{"formula": "Mg3Y6Cu2Ni", "sg": "No. 65", "xc": "PBEsol", "volume [Å³ per atom]": 23.3}
{"formula": "LaCuAl3", "sg": "No. 107", "xc": "PBEsol", "density of states within about 0.2 eV of the Fermi level [states/eV per atom]": 0.274}
{"formula": "CsCl-type PtAl", "xc": "LDA", "remark": "without LO-TO splitting", "top optical phonon [cm⁻¹]": 227}
{"formula": "Mn2RhB2", "sg": "No. 65", "case": "+4.5% shear strain between [010] and [001]", "xc": "HSE12s", "net moment [μB per atom]": 1.72}